DFT results

| Crystal | Space group | System | Functional | Remark | Defect formation energy E^f for a mid-gap Fermi level [eV] |
|---|---|---|---|---|---|
| monoclinic BaAgScSe₃ | P2₁/m | nitrogen-on-selenium substitution, crystallographic site 2e at (0.54, 0.25, 0.36), synthesis conditions most favoring the defect | r2SCAN+rVV10 with HSE06 band edges | - | 2.25 |
| tetragonal AuAlTe₂ | P4₂/m | iodine-on-tellurium substitution, growth conditions giving the lowest defect formation energy | r2SCAN+rVV10 with HSE06 band edges | - | 1.29 |
| monoclinic Tb₃ONSe₂ | C2/m | vacant oxygen site, growth conditions giving the lowest defect formation energy | r2SCAN with HSE06 band edges | further charges may be stable | -0.37 |
| CaTe2O5 | P21/c | N on O's site, site 4e at 0.2 0.52 0.85, in the growth that favours it most | r2SCAN with HSE06 band edges | - | 3.16 |